Simulation summary

Task: estimate the HSE06 result for CdFeO3 (R-3).
Answer: calculated band gap 1.61 eV

Task: estimate the r²SCAN result for Hg7Ga11Ge7P25 (P1).
Answer: calculated band gap 0.86 eV